Fe3Sb2O4Br4 (Cmce) was studied in r2SCAN+U+rVV10 (remark: the magnetic order is undecided), where its largest site-resolved magnetic moment equals 3.30 μ_B, its magnetisation μ_0M equals 0.00 T and its magnetic energy difference ΔE = E_other − E_FM (lowest-energy other order) equals -5 meV per magnetic atom.